Compound  Symmetry  System  Theory  Ionization energy [eV]
beta-Ge3N4  P63/m  (0001) surface, 7.7 Å film  PBE0@PBE  7.20